DFT results

## (101) surface of α-cristobalite SiO2 with 4.9 Q³ silanols/nm², band of the symmetric N-C stretch of CH3 bonded to N (2 modes per cell) at the reacting site before the step O-Hf(C5H5)(NMe2)2* → O-HfH(C5H5)(NMe2)* + MeN=CH2 (earlier: HfCp(NMe2)3 binds at O-H and loses NMe2 as HNMe2), cell area 1.6 nm²
rev-vdW-DF2 results
average length of the stretching bonds: 1.463 Å